DFT results

[r²SCAN] Cs6PtBi (Fm-3m): volumetric mass density = 2.65 g/cm³, cohesive energy (E_coh) = 1.66 eV atom⁻¹, electronic DOS g(EF) = 0.39 per eV per atom
[r²SCAN] NiSn(BO3)2 (R-3): volumetric mass density = 5.19 g/cm³, energy above the convex hull of competing phases = -30 meV per atom, cohesive energy (E_coh) = 5.84 eV atom⁻¹
[r²SCAN] BeCO3 (beryllium carbonate) (P4122): volumetric mass density = 2.27 g/cm³, energy above the convex hull of competing phases = -50 meV per atom, cohesive energy (E_coh) = 6.05 eV atom⁻¹
[r2SCAN+rVV10] Cr4C2SCl2 (P63/mmc): volumetric mass density = 4.68 g/cm³, energy above the convex hull of competing phases = 1 meV per atom, cohesive energy (E_coh) = 4.71 eV atom⁻¹
[PBEsol] Li17Mg12 (I-43m): volumetric mass density = 1.14 g/cm³, electronic DOS g(EF) = 0.46 per eV per atom
[r2SCAN+rVV10] CrO(OH) (chromium oxyhydroxide) (Pca21): volumetric mass density = 4.55 g/cm³, energy above the convex hull of competing phases = -22 meV per atom, cohesive energy (E_coh) = 4.92 eV atom⁻¹ [experiment: CrO(OH) (bracewellite, Pnma): density 4.286 g/cm³ (X-ray density)]
[r2SCAN+rVV10] LaBi2O4Cl (P4/mmm), without spin polarization: volumetric mass density = 7.76 g/cm³, cohesive energy (E_coh) = 5.00 eV atom⁻¹
[PBE] TiSi2 (titanium disilicide) (Pnma): volumetric mass density = 3.94 g/cm³, energy above the convex hull of competing phases = 81 meV per atom, cohesive energy (E_coh) = 5.28 eV atom⁻¹, electronic DOS g(EF) = 0.18 per eV per atom [experiment: TiSi2 (C54, Fddd): density 4.04 g/cm³]
[r²SCAN] Mo2(SO4)3 (R-3): volumetric mass density = 3.38 g/cm³, cohesive energy (E_coh) = 4.71 eV atom⁻¹
[r2SCAN+rVV10] NeWI3 (P-6): volumetric mass density = 5.53 g/cm³, energy above the convex hull of competing phases = 108 meV per atom, cohesive energy (E_coh) = 2.60 eV atom⁻¹
[r²SCAN] ThMnSiN (P4/nmm): volumetric mass density = 7.61 g/cm³, energy above the convex hull of competing phases = 58 meV per atom, cohesive energy (E_coh) = 5.70 eV atom⁻¹, electronic DOS g(EF) = 0.21 per eV per atom
[r²SCAN] GeSi2O6 (I212121): volumetric mass density = 2.75 g/cm³, energy above the convex hull of competing phases = 36 meV per atom, cohesive energy (E_coh) = 5.95 eV atom⁻¹
[r²SCAN] SrSO4 (strontium sulfate) (I41/amd): volumetric mass density = 3.62 g/cm³, cohesive energy (E_coh) = 5.07 eV atom⁻¹ [experiment: SrSO4 (celestine, Pnma): density 4 g/cm³]
[r2SCAN+rVV10] Cs3Rb2OBr3 (P4/mmm): volumetric mass density = 3.76 g/cm³, cohesive energy (E_coh) = 2.98 eV atom⁻¹
[r2SCAN+U] CeCu3Ru4O12 (Im-3): volumetric mass density = 7.42 g/cm³, energy above the convex hull of competing phases = 44 meV per atom, electronic DOS g(EF) = 0.49 per eV per atom
[r²SCAN] Li2Pd5F12 (R-3): volumetric mass density = 5.30 g/cm³, energy above the convex hull of competing phases = 43 meV per atom, cohesive energy (E_coh) = 3.54 eV atom⁻¹
[r²SCAN] Nb2RuB2 (P4/mbm): volumetric mass density = 8.64 g/cm³, energy above the convex hull of competing phases = 44 meV per atom, cohesive energy (E_coh) = 6.99 eV atom⁻¹, electronic DOS g(EF) = 0.48 per eV per atom
[r²SCAN] Li2MnO2 (Immm): volumetric mass density = 3.43 g/cm³, cohesive energy (E_coh) = 4.37 eV atom⁻¹
[r2SCAN+rVV10] PaSiAs (I4/mmm): volumetric mass density = 8.86 g/cm³, energy above the convex hull of competing phases = 20 meV per atom, cohesive energy (E_coh) = 5.72 eV atom⁻¹, electronic DOS g(EF) = 0.53 per eV per atom
[r²SCAN] AgCu(SeO3)2 (P21/m): volumetric mass density = 5.57 g/cm³, energy above the convex hull of competing phases = 34 meV per atom, cohesive energy (E_coh) = 3.55 eV atom⁻¹
[r²SCAN] Ti4C3N (Pm-3m): volumetric mass density = 5.04 g/cm³, energy above the convex hull of competing phases = -17 meV per atom, cohesive energy (E_coh) = 7.05 eV atom⁻¹, electronic DOS g(EF) = 0.21 per eV per atom
[r²SCAN] Zr5AgPb3 (P63/mcm): volumetric mass density = 9.75 g/cm³, energy above the convex hull of competing phases = -10 meV per atom, cohesive energy (E_coh) = 4.76 eV atom⁻¹, electronic DOS g(EF) = 0.80 per eV per atom
[r2SCAN+rVV10] Eu3Bi2Te2S4 (R-3m): volumetric mass density = 6.71 g/cm³, energy above the convex hull of competing phases = 19 meV per atom, cohesive energy (E_coh) = 4.19 eV atom⁻¹, electronic DOS g(EF) = 0.15 per eV per atom
[r²SCAN] Ni3InH (Pm-3m): volumetric mass density = 9.35 g/cm³, energy above the convex hull of competing phases = -38 meV per atom, cohesive energy (E_coh) = 3.88 eV atom⁻¹, electronic DOS g(EF) = 0.19 per eV per atom
[r2SCAN+rVV10] TaTcO4Cl4 (Cmm2): volumetric mass density = 3.91 g/cm³, energy above the convex hull of competing phases = 79 meV per atom, cohesive energy (E_coh) = 4.77 eV atom⁻¹
[r²SCAN] EuOS (Cmce): volumetric mass density = 6.17 g/cm³, energy above the convex hull of competing phases = 35 meV per atom, cohesive energy (E_coh) = 5.05 eV atom⁻¹, electronic DOS g(EF) = 0.78 per eV per atom
[r2SCAN+rVV10] CaHfO3 (Pnma): volumetric mass density = 7.52 g/cm³, energy above the convex hull of competing phases = 74 meV per atom, cohesive energy (E_coh) = 7.13 eV atom⁻¹
[r2SCAN+rVV10] NiMnI4 (R-3m): volumetric mass density = 5.50 g/cm³, energy above the convex hull of competing phases = 9 meV per atom, cohesive energy (E_coh) = 2.93 eV atom⁻¹
[r²SCAN] Y3UN4 (I4/mmm): volumetric mass density = 7.93 g/cm³, energy above the convex hull of competing phases = 16 meV per atom, cohesive energy (E_coh) = 6.48 eV atom⁻¹
[r2SCAN+rVV10] ordered In0.2Al0.8As (I-4): volumetric mass density = 4.19 g/cm³, energy above the convex hull of competing phases = 1 meV per atom, cohesive energy (E_coh) = 3.85 eV atom⁻¹
[r2SCAN+U] K4Mn3F12 (I4/mmm): volumetric mass density = 3.24 g/cm³, energy above the convex hull of competing phases = 30 meV per atom
[r2SCAN+rVV10] Hg3OCl2 (Imma): volumetric mass density = 8.01 g/cm³, energy above the convex hull of competing phases = 96 meV per atom, cohesive energy (E_coh) = 1.83 eV atom⁻¹